Mo(CH3NCH2)/MoSi2(10-11) (hexagonal phase, Si termination) was studied in rev-vdW-DF2, where its closest Mo(ads)–Si(surf) contact equals 2.36 Å, its nearest-neighbour distance from adsorbate Mo to surface Mo equals 2.67 Å, its closest C(ads)–Si(surf) contact equals 1.95 Å, its longest C–H bond in the adsorbed species equals 1.11 Å, its Mo–N bond distance in the adsorbate equals 1.97 Å and its C–N bond distance in the adsorbate equals 1.46 Å.